Computed values

gas-phase dissociation TaO(OMe)3⁻ → TaO(OMe)2⁻ + OCH3; ωB97M-V//ωB97X-D3(BJ) (remark: not checked against measurements; the ion is at best metastable); E_diss at 0 K 3.65 eV
the product complex of the gas-phase silylation Cu(acac)2 + Si2H6 → Cu(SiH3)(acac) + SiH3OC(CH3)(CHC(CH3)(O)), doublet; acac: acetylacetonate; PBE0-D3(BJ)//ωB97X-D3(BJ) (remark: not checked against measurements); enthalpy relative to the separated reactants at 298 K 29.1 kJ mol⁻¹
platinum (111) surface, bare before adsorption, with 11.2 × 10¹⁴ Cl atoms/cm² adsorbed, surface area of 0.80 nm² per cell; r²SCAN+rVV10 (remark: a rebuilt layer, which a real surface needn't reach; from a provisional projection; r2SCAN+rVV10's magnetism here may be an artefact); mean ICOHP for Cl-Pt pairs where the added Cl binds to 2 Pt -2.43 eV; avg. Cl-Pt bond order from ICOBI, added Cl on 2 Pt 0.36
nitrogen-decorated oxygen vacancy close to the a-Al2O3/bixbyite-In2O3(001) interface, at a depth of 5.2 Å in amorphous Al2O3 from interface 1; r2SCAN (remark: one site in one model; a nearby site is lower; a lower state of another sort isn't counted; a lower structure may be missing; the passivant doesn't stay bonded at the defect; includes a wider rearrangement of the stack; not checked against measurements); E_b(N) (isolated-atom reference, E_F = E_V of bixbyite In2O3, positive if bound) 7.58 eV
tBuNH2 adsorbed on α-cristobalite SiO2(101) with 4.9 single silanols per nm², associative (non-dissociative) adsorption at 0.61 nm⁻²; rev-vdW-DF2//r²SCAN+rVV10 (remark: the same calculation in r2SCAN+rVV10 missed its lab check); electronic adsorption energy ΔE_ads, exothermic negative -0.94 eV
β-Ga2O3, interstitial Mo atom; DD-RSH-CAM (remark: a lower state may be missing; this method missed its lab check on levels); ZPL (e⁻ capture at q = +5) 3.65 eV; reorganization energy for electron capture by the q = +5 defect 1.01 eV; average vibrational quantum for electron capture by a centre of charge +5 87 meV; lower bound on the HR factor for electron capture at charge +5 11.6; classical activation energy for non-radiative electron capture by a centre of charge +5 1.73 eV; emission peak energy for radiative electron capture in charge state +5 2.64 eV
(10-10) face of AlN whose topmost Al atoms each carry one NH2 and whose topmost N atoms each carry one H, band of the skeletal bend at CH2 bonded to C and N (mixed with the antisymmetric Hf-N stretch of N bonded to two C and Hf; skeletal bend at N bonded to two C and Hf; one mode per cell) at the reacting site after the step N-H* + Hf(NEtMe)4 → N-Hf(NEtMe)3* + HNEtMe, in-plane cell area of 0.9 nm²; r²SCAN+rVV10 (remark: not checked against measurements; noisy force constants; the product may have lower forms); infrared band strength per cell for out-of-plane polarisation 1.7 km/mol
layered hexagonal (held flat) Al0.75Sc0.25N with La on 16.7% of the cation sites, clamped to the wurtzite phase's (0001) plane at -1% biaxial strain, one quasi-random Al28Sc12La8N48 cell; LDA (remark: the same calculation in HSE06 missed its lab check); calculated E_gap (counting any defect levels) 1.44 eV
amorphous-phase InGaZnO4, O atom (bonded to 1 Ga and 2 Zn at 1.83 to 1.92 Å), pristine structure from quench run 3; LAK on r²SCAN geometries (remark: such values missed their lab check; a learned potential made the glass); ¹⁷O C_Q 5.50 MHz
Si3N4(0001) (β phase, NH2: 6.0 nm⁻², NH: 6.0 nm⁻²), C atom (in C8H11O2Si; bonded to H and 2 C; one of 5 alike) of the adsorbed product of the step N-H* + SiPh(OMe)3 → N-SiPh(OMe)2* + MeOH, adsorption density 0.67 nm⁻²; HSE06 ΔSCF on r²SCAN+rVV10 geometries (remark: its lab check passed, but had no case like this; the product may have lower forms); binding energy E_b of the carbon 1s level with respect to the vacuum level of the surface without adsorbates (calibrated to one measured line) 289.05 eV
Ru(0001)-(2×2) with 0.25 ML of O in hcp sites, Cl atom (bonded to 3 Ru of the surface) of reacted MoOCl4 (split into Cl3MoO (on O and Ru) and Cl (on Ru)), adsorption density 0.99 nm⁻²; r²SCAN ΔSCF on r²SCAN+rVV10 geometries (remark: its lab check passed, but had no case like this; other products may be lower); chlorine 2p3/2 electron binding energy below the Fermi level after calibration against a single experimental peak 198.41 eV
oxygen vacancy (V_O) in the vicinity of the SiO2/Si(001) interface, 0.0 Å into the Si from interface 1, total charge 0, reaction: Si-Si + H2 → Si-H + H-Si; RPBE (remark: one path at one site in one model; the products have a lower arrangement; not checked against measurements); reverse barrier 1.45 eV
isolated Sb⁰–Ir⁰ atom pair, most stable electronic state found, E = 0 for the dissociated atoms; scalar-relativistic MP2 (remark: not checked against measurements; lacks spin-orbit coupling, which matters here); pair interaction energy at an interatomic distance of 1.1 Å 201.6 eV; pair interaction energy at an interatomic distance of 1.2 Å 129.8 eV; pair interaction energy at an interatomic distance of 1.3 Å 83.33 eV; pair interaction energy at an interatomic distance of 1.4 Å 51.95 eV; pair interaction energy at an interatomic distance of 1.5 Å 31.08 eV; pair interaction energy at an interatomic distance of 1.6 Å 17.50 eV
one Ru atom on free-standing pristine monolayer 1H-MoTe2; HSE06+rVV10 on r²SCAN+rVV10 geometries (remark: not checked against measurements); energy barrier for passing through the monolayer from its lowest-energy site 2.91 eV
amorphous In-Ga-Zn oxide (In:Ga:Zn = 3:1:2), O atom (bonded to 2 In, 1 Ga and 1 Zn; 3.94 Å from the defect) at an O vacancy (charge 0; the missing O was bonded to 4 In; nearest metals In at 1.7 Å, In at 2.1 Å, In at 2.2 Å, In at 2.4 Å and Ga at 3.4 Å); r2SCAN (remark: not checked against measurements; a learned potential made the glass; includes a lasting rearrangement of the glass; with the core hole its sign may differ); ΔE_B(O 1s, initial state) with respect to the pristine-film O average 0.00 eV; defect-induced initial-state shift in the O 1s binding energy of the same atom -0.07 eV
clean α-Al2O3(0001) slab, C atom (bonded to H, 2 C and Zr) of intact adsorbed ZrCp(NMe2)3, adsorption density 0.73 nm⁻²; r²SCAN ΔSCF on r²SCAN+rVV10 geometries (remark: not checked against measurements; partly dissociated, with a bond stretched by over 18%; at best metastable, as a reacted form is lower); core-level C 1s binding-energy shift (relative to C bonded to H, 2 C and Zr in gaseous ZrCp(NMe2)3) -0.48 eV; initial-state part of the C 1s shift (relative to C bonded to H, 2 C and Zr in gaseous ZrCp(NMe2)3) 0.40 eV; final-state (screening) part of the C 1s shift (relative to C bonded to H, 2 C and Zr in gaseous ZrCp(NMe2)3) -0.88 eV
MnO3 → MnO2 + O (gas phase); B2GP-PLYP-D3(BJ)//ωB97X-D3(BJ) (remark: not checked against measurements; the double hybrid and the other functionals disagree; spin-contaminated); bond dissociation energy (BDE) at 0 K 6.39 eV
reaction CoCp(CO)2* → Co(cyclo[CCHCHCHCH])(CO)2* + H* on Al/Co-terminated CoAl(110); RPBE//rev-vdW-DF2 (remark: the program warned about an electronic state; it probably has a faster way to split); activation energy (E_a) relative to the adsorbed reactant state 0.60 eV
a-InZnO (In:Zn = 1:1), Zn atom (with a share of the trapped electrons; neighbours O at 1.93, 1.95 and 2.02 Å; nearest metal In at 2.64 Å; 2.88 Å from the defect) at interstitial H (charge -1; as a hydroxyl; nearest metals Zn at 2.4 Å, Zn at 2.6 Å, Zn at 2.7 Å, Zn at 2.7 Å and Zn at 2.9 Å); LAK ΔSCF on r²SCAN geometries (remark: not checked against measurements; a learned potential made the glass; it may ionize in a larger cell; metals trap two of the electrons, and in HSE06 such forms are almost never as stable as charge +1; includes a lasting rearrangement of the glass; without the cell's charged background, about 0.2 eV higher per unit of positive charge); Zn 2p core-level shift (CLS) from the mean Zn binding energy in the pristine film -0.47 eV
unsupported 12-cation-layer (001) slab cleaved from ferroelectric o-Hf0.5Zr0.5O2 (Pca21), polarization along c, alternating Hf and Zr planes, 1 F⁻ adsorbed on the positive surface and as many O replaced by F on the negative surface per 26 Å² cell; LDA on r²SCAN+rVV10 geometries (remark: not checked against measurements); surface energy γ (mean of both faces, relative to the crystal and free HF and H2O at 0 K) 1.18 J m⁻²; total energy referenced to the monoclinic (P21/c) bulk crystal and isolated HF and H2O at T = 0 K 205.7 meV per cation; bulk energy difference ΔE, parent phase minus monoclinic (P21/c) phase 43.9 meV per cation; vacuum level offset ΔE_vac (positive polar face minus negative polar face) -0.53 eV
cubic BAs, Sb on the B site, defect charge +1, spin magnetic moment 1 μ_B; r2SCAN; minimum principal value of the onsite force-constant tensor Φ_ii of the antimony atom 17.3 eV/Å²; middle eigenvalue of the on-site force-constant matrix of Sb 17.9 eV/Å²; on-site spring constant k_max of antimony in the direction of greatest stiffness 17.9 eV/Å²
ligand exchange between [MoO3(OH)]⁻ and C6H6O yielding [MoO3(C6H5O)]⁻ and H2O in aqueous solution, ligand, in any protonation state: phenolate; DLPNO-CCSD(T)/CBS//B3LYP-D4 plus ωB97M-V/SMD solvation with no outer waters (remark: not checked against measurements, and ωB97M-V/SMD's mean absolute error on binding constants is 8.1 log units); log K at 25 °C -1.1
C in #227, [111] tensile test at a constant confining pressure of 8 GPa, other stresses relaxed, stress and strain measured from the hydrostatically compressed state; r2SCAN; true stress at 13.2% elongation 94.4 GPa; true stress at 13.8% elongation 94.5 GPa; true stress at 14.4% elongation 93.6 GPa; true stress at 15% elongation 89.5 GPa
gas-phase dissociation SnF4(NHMe2)⁺ (in loosely held pieces) → SnF3(NHMe2)⁺ + F; ωB97M-V//ωB97X-D3(BJ) (remark: not checked against measurements); E_diss at 0 K 2.88 eV